Computed values

- Cu [Fm-3m], step along [001] on the (110) surface, unreconstructed, one layer high, from the vicinal (320) surface with terraces 6.3 Å wide: LDA on rescaled PBEsol geometries (remark: the same calculation in r2SCAN+rVV10 missed its lab check) energy to form one repeat length of step edge 174 meV, step formation energy β per unit length 49.2 meV/Å
- GaN(0001), with OH on three in four of the top Ga atoms and H2O on the rest, reaction O-H* + MoO2Cl2 → O-MoO2Cl* + HCl (first ligand exchange), 1.05 nm² cell: HSE06-D3(BJ)//r2SCAN+rVV10 (remark: not checked against measurements; other bonds change too; the polar slab has an unscreened field) reactant adsorption energy (negative if bound) -1.34 eV, reaction energy ΔE, separated reactants → separated products -0.34 eV, reaction energy excluding product desorption (separated reactants to adsorbed products) -0.75 eV, desorption energy of the gaseous product 0.41 eV
- a-InGaZnO4, O atom (of a hydroxyl; neighbours Ga at 1.90 Å (which has 4 O), In at 2.29 Å (5 O); H at 0.985 Å; 0.98 Å from the defect) at interstitial H (charge +1; as a hydroxyl; nearest metals Ga at 2.4 Å, Zn at 2.5 Å, In at 2.7 Å, Ga at 2.8 Å and In at 3.1 Å), 1 eV broadening, energies calibrated against the measured ZnO peak: r2SCAN with half a core hole (remark: not checked against measurements; a learned potential made the glass) peak absorption cross section at the oxygen K edge (1st peak out of 2) 0.75 Mb, cross section at the 2nd of 2 maxima in the O K-edge NEXAFS 1.44 Mb
- gas-phase reaction SiH3(CF3) → SiH2 + CHF3: PBE0-D3(BJ) magnitude of the imaginary vibrational frequency at the first-order saddle point 1030 cm^-1, dTS(Si-H), breaking bond 1.529 Å, dTS(Si-C), breaking bond 2.402 Å, RTS(C-H) for bond formation 1.486 Å
- SiGe (F-43m) at 6.25% Pb occupancy of the Si site (1.5×10²¹ Pb atoms per cm³), ordered alloy phase, periodic dopants in the neutral charge state, undoped r2SCAN lattice vectors, spin-orbit effects omitted: HSE06 on r2SCAN geometries (remark: not checked against measurements) host-core-aligned shift of the valence band maximum (VBM) with doping 0.110 eV, unfolded spectral weight of the valence band maximum 93 %, projection of the VBM state onto Pb 6.8 %, energy shift of the bottom of the conduction band on doping, with the cores of the host atoms lined up -0.005 eV, conduction-band-edge spectral weight after doping 96 %, Pb character at the bottom of the conduction band 4.7 %
- amorphous 2:1:1 indium-gallium-zinc oxide, O atom (bonded to 2 In and 1 Ga at 1.89 to 2.11 Å), sample 6, generated by quenching, no defect introduced: r²SCAN (remark: such values missed their lab check; a learned potential made the glass) nuclear quadrupole coupling constant C_Q of ¹⁷O 3.94 MHz, electric field gradient asymmetry parameter 0.73
- hydroxylated alpha-phase Al2O3 (0001) with 15.3 × 10¹⁴ bridging OH groups per cm², O atom (in C9H21O3Ti; bonded to C and Ti; accepting an H bond from O; one of 3 alike) of the adsorbed product of the step O-H* + Ti(OiPr)4 → O-Ti(OiPr)3* + iPrOH, surface concentration Γ = 0.73 nm⁻²: r2SCAN+rVV10 (remark: the product may have lower forms) length of the O–C bond 1.41 Å, length of the O–Ti bond 1.87 Å, accepted H-bond length (H···acceptor, O donor) 1.72 Å, height relative to the topmost heavy atom of the surface before adsorption 2.2 Å
- a-Ga2O3, O atom (neighbours Ga at 1.82 Å (which has 3 O), Ga at 1.85 Å (5 O), Ga at 2.06 Å (5 O); 3.77 Å from the defect) at interstitial H (charge 0; as a hydroxyl; nearest metals Ga at 2.4 Å, Ga at 2.6 Å, Ga at 2.6 Å, Ga at 3.2 Å and Ga at 3.2 Å): LAK on r2SCAN geometries (remark: a learned potential made the glass; this form is never the stable one in HSE06) local s spin magnetization inside the PAW sphere 0.008 electrons, p-orbital spin population in the atom's PAW sphere 0.052 electrons
- vapor-phase ligand metathesis of Co(CH2CHCH2)(CO)3 with AlCl3 giving CoCl(CO)3 and Al(CH2CHCH2)Cl2: PBE0-D3(BJ)//ωB97X-D3(BJ) (ωB97X-V for some structures) (remark: not checked against measurements) H(TS) − ΣH(isolated starting reactants) at 298 K for step 1 of 2 on the singlet path -7.7 kJ mol⁻¹
- gas-phase dissociative electron attachment e⁻ + InMe2 → InMe + CH3⁻: B2GP-PLYP-D3(BJ)//ωB97X-D3(BJ) (remark: not checked against measurements) reaction threshold energy from thermochemistry at 0 K 1.05 eV
- dissociation of an isolated PHBr molecule into PBr and H⁻ upon capture of a free electron: CCSD(T)//ωB97X-D3(BJ) (remark: not checked against measurements) reaction threshold energy from thermochemistry at 0 K 2.30 eV
- AcOOH-mediated oxidation of the silicon model compound SiH(SiH3)(OH)–SiH3 at its Si–Si bond in water, 1 M etchant, +3 explicit H2O, multi-step oxidation: LC-ωPBE-D3(BJ)/SMD//B3LYP-D4 (remark: this method missed its lab check; in ωB97M-V/SMD it lies below a neighboring minimum, so is no barrier from that side) G(TS1) − ΣG(isolated reactants) at 25 °C (Si–O bond formation and 2 H transfers) 68.6 kJ mol⁻¹
- clean Ru(0001) surface, band of the bend of CH bonded to two C and Ru (mixed with the bend of NH bonded to C and Ru; C-C stretch of CH bonded to two C and Ru; the 4th highest in wavenumber of 7 such; 3 modes per cell) at the reacting site after the step aniline → NHPh* + H* (aniline dissociates at a bond to H), computational cell 1.0 nm² in area: r2SCAN+rVV10 (remark: such values missed their lab check in r2SCAN+rVV10; the product may have lower forms) intensity-weighted mean harmonic frequency 1126 cm^-1, ν̃_harm with H replaced by ²H 834 cm^-1
- bixbyite indium(III) oxide [Ia-3], N at the O position (N_O), charge +3, spin 1, about C1 symmetry, nucleus: In with 5 O at 2.09 to 2.19 Å, 2.62 Å from the atom with the most spin: HSE (remark: the isotropic part lacks core polarization) A(¹¹⁵In) principal value (smallest in magnitude) -29.6 MHz, A(¹¹⁵In) principal value (second largest in magnitude) -41.3 MHz, A(¹¹⁵In) principal value (largest in magnitude) -42.6 MHz
- TiN(001)/monoclinic HfO2(010)/TiN(001) capacitor with excess oxygen (3.7 atoms/nm²), O atom (bonded to 1 Ti at 1.96 Å and 2 Hf at 2.02 to 2.04 Å; 0.1 Å from the defect's centre; 1.9 Å into the monoclinic HfO2(010) from the electrode's outer plane) at an O vacancy (2.0 Å into the monoclinic HfO2(010) from the electrode's outer plane) in a stack: r²SCAN (remark: one small model of the interface; includes a wider rearrangement of the stack; atoms move off their sites; the defect has rebonded away from its first site) topological (Bader) charge of O in the ground state -1.32 e, electron accumulation on the atom upon its core ionization, counted over bands within approx. 1 eV of the Fermi level -0.01
- second transition state in the aqueous cleavage of the Si-N bond of Si(NH2)2-NH in the ring Si(NH2)2NH(SiH2NH) (a cluster model of silicon nitride) by acid hydrolysis with H3O⁺, 3 further explicit waters, etchant at 1 mol/L, associative path; at this point: H transfer: B3LYP-D4/C-PCM interatomic distance r(Si-N) for the bond to the departing group 1.852 Å, modulus of the imaginary frequency ωi 516 cm^-1
- β-Si3N4 [P63/m], Sn on Si's site, charge -1, spin 1/2, about Cs symmetry, nucleus: Si with 4 N at 1.67 to 1.76 Å, 3.02 Å from the atom with the most spin, mean of 2 alike: r2SCAN on HSE06 geometries (remark: this charge is never the stable one) net spin within the atom's Voronoi cell 0.006 electrons
- lone lithium atom on a free-standing one-layer 1T-PtSe2 membrane with one missing Se atom in the top face, at the site where it settles coming from above: r2SCAN+rVV10 (remark: this method missed its lab check) height relative to the layer mid-plane (negative below) 1.79 Å
- gas-phase ion-pair formation e⁻ + SeMe(SH) → SeMe⁺ + SH⁻ + e⁻: B2GP-PLYP-D3(BJ)//ωB97X-D3(BJ) (remark: not checked against measurements) reaction threshold energy from thermochemistry at 0 K 8.97 eV
- the aqueous oxidation of the Ge-Si bond of Ge(SiH3)(OH)2-SiH3 (a cluster model of SiGe) by peracetic acid with HF, 3 further explicit waters, etchant at 1 mol/L, its parts already together, multistep oxidation: LC-ωPBE-D3(BJ)/SMD//B3LYP-D4 (remark: this method missed its lab check; the change with temperature is unreliable; ωB97M-V's barriers for Ge and SiGe are far above those from measured etch rates) log10 of the Eyring rate constant per bond (s⁻¹) at 80 °C and 1 M preassociated etchant -1.7
- the aqueous cleavage of the Ta-O bond of TaO(OH)2-OTaO(OH)2 (a cluster model of Ta2O5) by HF2⁻, 3 further explicit waters, etchant at 1 mol/L, a path on which the metal first binds the new group: ωB97M-V/C-PCM//B3LYP-D4 (remark: this method missed its lab check; no saddle was found, so a constrained structure stands in for it; includes the metal's uptake of water; the metal may hold too few waters; forms with a further bridge, which can be much lower, were left out) ΔG_TS4 relative to the sum of the isolated reactants (Ta-O scission, T = 25 °C) -104.2 kJ mol⁻¹
- nickel(II) telluride (NiTe) [R-3m], r2SCAN-relaxed structure: GGA-PBEsol (remark: without dispersion, so weakly bound layers or chains may lie too far apart) vF (Fermi-surface average) 5.14 ×10⁵ m/s
- aqueous conversion of [Co(NH3)2(OH)(H2O)3]⁺ (octahedral, quartet) to [Co(NH3)2(OH)(H2O)]⁺ (tetrahedral, quartet), balanced with H2O(l): LC-ωPBE-D3(BJ)/SMD//B3LYP-D4 with no outer waters (remark: not checked against measurements) standard-state Gibbs free energy change (25 °C) -27.5 kJ mol⁻¹
- N_O + H near the interface of amorphous Al2O3 on amorphous InGaZnO4, 2.5 Å deep in a-InGaZnO4, measured from interface 1: HSE (remark: one site in one model; includes a wider rearrangement of the stack; its depth differs with its charge; the passivant doesn't stay bonded at the defect; not checked against measurements) passivation reaction energy referenced to H2 molecules, with the Fermi level at mid-gap of amorphous InGaZnO4 (negative = exothermic) -1.94 eV